Formula & Symmetry & System & Theory & Remark & Result \\
\hline
Mo2 Ta3 & R$\bar{3}$m, rhombohedral & neutral Ta-site vacancy (V$_{\mathrm{Ta}}$) (next to 6 Mo and 8 Ta), 35-atom simulation cell & GGA-PBEsol & - & density of states within about 0.4 eV of the Fermi energy 0.844 states/eV per atom \\
ordered Sn$_{0.2}$Ge$_{0.8}$ & I4$_1$/a, tetragonal & Ga substituting for Sn (Ga$_{\mathrm{Sn}}$), 1 out of 6 & rev-vdW-DF2 & - & density of states within about 0.4 eV of the Fermi energy 0.149 states/eV per atom \\
As1 Hf1 P1 Zr1 & R3m, rhombohedral & neutral P self-interstitial (P$_{\mathrm{i}}$), 28-atom simulation cell & MS0 & - & density of states within about 0.4 eV of the Fermi energy 0.340 states/eV per atom \\
Ga3 La1 Ni1 & I4mm, tetragonal & Zn substituting for Ga (Zn$_{\mathrm{Ga}}$) (6-fold site), 1 out of 15 & HSE & - & density of states within about 0.4 eV of the Fermi energy 0.395 states/eV per atom \\
Ag2 Cu5 Ni1 & Pmmm, orthorhombic & Zn substituting for Cu (Zn$_{\mathrm{Cu}}$) (next to 2 Ag and 10 Cu), 1 out of 20 & DFT-LDA & - & density of states within about 0.4 eV of the Fermi energy 0.435 states/eV per atom \\
B2 Ga1 In1 Nb4 & P$\bar{6}$m2, hexagonal & Pb substituting for In (Pb$_{\mathrm{In}}$), 1 out of 4 & optB88-vdW & - & density of states within about 0.4 eV of the Fermi energy 0.351 states/eV per atom \\
Mg6 Ti1 Y1 & P4/mmm, tetragonal & La substituting for Y (La$_{\mathrm{Y}}$), 1 out of 4 & rVV10 & doubtful: the run may have ended in a false, metastable or unconverged electronic or spin state & density of states within about 0.4 eV of the Fermi energy 0.994 states/eV per atom; net μ$_{spin}$ per cell 0.002 μ_B; largest single-site spin moment (m$_{max}$) 0.000 μ_B \\
Cu4 Ga1 Pd7 & P$\bar{3}$m1, trigonal & - & GAM & - & density of states within about 0.4 eV of the Fermi energy 0.512 states/eV per atom \\
Ba2YHfO6 & Fm-3m & V substituting for Hf, 1 in 4 & HSE12 & - & density of states within about 0.4 eV of the Fermi energy 0.182 states/eV per atom; spin polarisation near the Fermi level -81.25 %; net μ$_{spin}$ per cell 3 μ_B; largest single-site spin moment (m$_{max}$) 0.249 μ_B \\
Hf3Zr5N8 & P-1 & - & GGA-PBEsol & - & density of states within about 0.4 eV of the Fermi energy 0.305 states/eV per atom \\
Ag2Al & P2/m & Li substituting for Ag (next to 10 Ag and 2 Al), 1 in 16 & HSE & doubtful & density of states within about 0.4 eV of the Fermi energy 0.232 states/eV per atom \\
Ge1 Hf4 Ni1 & I422, tetragonal & - & GGA-PBEsol & - & density of states within about 0.4 eV of the Fermi energy 1.058 states/eV per atom; mixing energy relative to Hf$_2$Ge and Hf$_2$Ni in the I4/mcm structure 48.94 meV per atom \\
Ni1 Sn1 Y1 & P31m, trigonal & neutral Sn-on-Ni antisite (Sn$_{\mathrm{Ni}}$) (next to 6 Sn and 3 Y), 27-atom simulation cell & DFT-LDA & - & density of states within about 0.4 eV of the Fermi energy 0.433 states/eV per atom \\
C2 Hf1 Ta1 V1 & R3m, rhombohedral & neutral Hf-site vacancy (v$_{\mathrm{Hf}}$), 35-atom simulation cell & GGA-PBEsol & - & density of states within about 0.4 eV of the Fermi energy 0.481 states/eV per atom \\
La4Pt3Zn & Pmm2 & - & GGA-PBEsol & - & density of states within about 0.4 eV of the Fermi energy 0.808 states/eV per atom \\
Hf2 Pt9 Ta1 & P4/mmm, tetragonal & neutral Pt-site vacancy (V$_{\mathrm{Pt}}$) (site 2 of 4), 24-atom simulation cell & r²SCAN & - & density of states within about 0.4 eV of the Fermi energy 0.564 states/eV per atom \\
Pd6Al5 & C2/m & Cd substituting for Pd (13-fold site), 1 in 18 & r²SCAN-L & doubtful: a label or description may not fit the structure that was computed & density of states within about 0.4 eV of the Fermi energy 0.385 states/eV per atom \\
Ca2 Ga1 Ir1 Rh1 & C2, monoclinic & - & r²SCAN-L & - & density of states within about 0.4 eV of the Fermi energy 0.463 states/eV per atom \\
paolovite (Pd$_2$Sn) & - & - & r²SCAN+D3(BJ)+SOC & - & density of states within about 0.4 eV of the Fermi energy 0.332 states/eV per atom \\
Ge1 P2 Zr4 & P2$_1$/m, monoclinic & neutral P-site vacancy (V$_{\mathrm{P}}$), 28-atom simulation cell & r²SCAN+SOC & - & density of states within about 0.4 eV of the Fermi energy 0.518 states/eV per atom \\
C1 Mo2 N1 Ru2 & Pm, monoclinic & neutral Mo-site vacancy (V$_{\mathrm{Mo}}$) (next to 2 C and 1 N), 36-atom simulation cell & r²SCAN & - & density of states within about 0.4 eV of the Fermi energy 0.622 states/eV per atom \\
In2 Mg9 Sn1 & P4/mmm, tetragonal & neutral In self-interstitial (In$_{\mathrm{i}}$), 24-atom simulation cell & HSE & - & density of states within about 0.4 eV of the Fermi energy 0.339 states/eV per atom \\
Ba2 Pt3 & C2/c, monoclinic & - & HISS & - & density of states within about 0.4 eV of the Fermi energy 0.243 states/eV per atom \\
Mn1 N2 W1 & P6$_3$/mmc, hexagonal & neutral N-site vacancy (V$_{\mathrm{N}}$), 32-atom simulation cell & HSE & - & density of states within about 0.4 eV of the Fermi energy 0.206 states/eV per atom; spin polarisation near the Fermi level 33.48 %; largest single-site spin moment (m$_{max}$) 4.059 μ_B \\
Mn1 Si2 Zr6 & P31m, trigonal & neutral Mn self-interstitial (Mn$_{\mathrm{i}}$), 27-atom simulation cell & HSE & - & density of states within about 0.4 eV of the Fermi energy 0.587 states/eV per atom \\
C4 Hf2 Nb1 Ti1 & P2/m, monoclinic & neutral H in an interstitial position (H$_{\mathrm{i}}$), 32-atom simulation cell & r²SCAN & - & density of states within about 0.4 eV of the Fermi energy 0.241 states/eV per atom \\
CoPtZn2 & P4/mmm & neutral Co vacancy, 32-atom cell & r²SCAN & - & density of states within about 0.4 eV of the Fermi energy 0.346 states/eV per atom; spin polarisation near the Fermi level -23.10 %; net μ$_{spin}$ per cell 10.21 μ_B; largest single-site spin moment (m$_{max}$) 1.706 μ_B \\
Ag2 Au3 & P4/m, tetragonal & - & GGA-PBEsol & - & density of states within about 0.4 eV of the Fermi energy 0.246 states/eV per atom \\
Al6 Cu1 Nb4 Ni1 & P2/m, monoclinic & - & HSE & - & density of states within about 0.4 eV of the Fermi energy 0.302 states/eV per atom \\
MgLaSi2 & I41/amd & Zr substituting for La, 1 in 8 & r²SCAN & - & density of states within about 0.4 eV of the Fermi energy 0.273 states/eV per atom \\
Ca1 Rh1 Si1 & P4/nmm, tetragonal & - & r²SCAN & - & density of states within about 0.4 eV of the Fermi energy 0.489 states/eV per atom \\
Au2 Sr3 & R$\bar{3}$, rhombohedral & Ag substituting for Au (Ag$_{\mathrm{Au}}$), 1 out of 12 & HSE & - & density of states within about 0.4 eV of the Fermi energy 0.570 states/eV per atom \\